DFT results

According to optB88-vdW, the (11-20) facet of ZrSiC2 in P6_3mc (5.0 Å thick) has a work function Φ of 3.42 eV.
At the DFT (LDA) level, the (110) facet of LaLuN2 in P4/mmm (7.5 Å thick) shows a work function Φ of 2.90 eV.
At the DFT-PBEsol level, the (11-20) facet of Sc2TaNbN4 in P-6m2 (4.6 Å thick) shows a work function Φ of 2.91 eV.
At the PBE+D3(BJ) level, a nanosheet of TaMoS4 in Cm (1 monolayer) shows a work function Φ of 5.95 eV.
At the DFT-PBEsol level, the (010) facet of WMo in Cmmm (8.9 Å thick) shows a work function Φ of 4.84 eV.
At the DFT-PBE level, the (100) facet of TiTaSi2 in Immm (8.9 Å thick) shows a work function Φ of 4.04 eV.
According to PBE+D3(BJ), a sheet of TaNbS2Se2 in Cm (2 layers) has a work function Φ of 5.75 eV.
At the DFT-PBE level, the (110) surface of TiSnTe4 in Imma (11.4 Å film) shows a work function Φ of 4.74 eV.
According to DFT-PBEsol, the (10-10) facet of titanium monoselenide (TiSe) in P6_3/mmc (11.6 Å thick) has a work function Φ of 3.95 eV.
According to vdW-DF, the (001) surface of Sr2AgO4 in I4/mmm (12.5 Å film) has a work function Φ of 4.04 eV.
At the BLYP level, the (11-20) facet of L11 NiCu in R-3m (6.2 Å thick) shows a work function Φ of 4.09 eV.
According to DFT-PBEsol, the (111) facet of L12 Fe3Ni in Pm-3m (10.0 Å thick) has a work function Φ of 5.11 eV.